Calculated properties

CH$_2$CH$_2$OH/Ir(111) with 1.9 EtCp nm⁻² preadsorbed, slab cell with a surface area of 1.61 nm² by optB88-vdW//rev-vdW-DF2 (remark: the same calculation in rev-vdW-DF2 missed its lab check on clean surfaces; the clean surface's cell may differ in width) -> change in adsorbate binding energy from the clean surface (positive = weakened, negative = strengthened) 0.17 eV
MoH2Cp2 adsorbed on Mo(321) precovered with 10.8 NH per nm², slab cell with a surface area of 1.67 nm² by optB88-vdW//rev-vdW-DF2 (remark: the same calculation in rev-vdW-DF2 missed its lab check on clean surfaces; a pose with a barely broken bond is lower; an adsorbed state may be short-lived; an adsorbate's ring lies on the surface, and has nearly left its metal; it may split as it lands; it binds differently on the clean surface) -> change in adsorbate binding energy from the clean surface (positive = weakened, negative = strengthened) 3.67 eV
Ru(chd)(CO)3 adsorbed on Ru(10-15) precovered with 1.2 chd per nm², 1.69 nm² cell, chd: 1,3-cyclohexadiene by r2SCAN+rVV10//rev-vdW-DF2 (remark: the same calculation in rev-vdW-DF2 missed its lab check on clean surfaces; an adsorbed state may be short-lived; it may split as it lands) -> change in adsorbate binding energy from the clean surface (positive = weakened, negative = strengthened) 0.58 eV